{"formula": "BaY2ZnO5", "sg": "No. 62", "case": "(210) surface plane", "xc": "r²SCAN+rVV10", "surface energy [J/m²]": 1.4}
{"formula": "monoclinic copper germanium sulfide", "xc": "r²SCAN with independent particles and HSE06's gap, where absorption reaches 1 per μm", "photon energy at which absorption reaches 1 per μm [eV]": 1.24}
{"formula": "CaGa2S4", "sg": "R-3m", "case": "(0001) surface", "xc": "r²SCAN+rVV10", "surface energy [J/m²]": 0.1}
{"formula": "Pt7Sn", "sg": "Fm-3m", "xc": "r²SCAN", "density [g/cm³]": 19.50, "energy above competing phases [meV/atom]": 10, "cohesive energy [eV/atom]": 5.56, "states at Fermi level [per eV per atom]": 1.17}
{"formula": "MgCdO2", "sg": "No. 166", "xc": "HSEsol", "calculated least direct gap [eV]": 3.52, "calculated band gap with spin-orbit coupling [eV]": 3.02, "density [g/cm³]": 6.44, "energy above competing phases [meV/atom]": 56}
{"formula": "Sc5GeTe4", "sg": "No. 87", "case": "(110) surface plane", "xc": "r²SCAN", "surface energy [J/m²]": 0.5}
{"formula": "M'-thulium tantalate", "case": "(010) surface plane", "xc": "r²SCAN+rVV10", "surface energy [J/m²]": 1.1}
{"formula": "Ca3SnTe4", "sg": "Pm-3m", "xc": "r²SCAN+rVV10", "density [g/cm³]": 4.87, "cohesive energy [eV/atom]": 4.03}